Computed values

r2SCAN meta-GGA gives a substitutional Mg impurity at the Ta site in Ta3N5 (Cmcm, no. 63) (site 8f (6 × N, mean bond length 2.09 Å)) (remark: this charge state isn't settled) a local moment on the Mg atom (charge 0, in its PAW sphere) of 0.00 μB.
r2SCAN meta-GGA gives interstitial Mg in β-MoSi2 (P6222) (remark: a lower state may be missing; this charge state isn't settled) a local moment on the Mg atom (charge +1, in its PAW sphere) of 0.00 μB.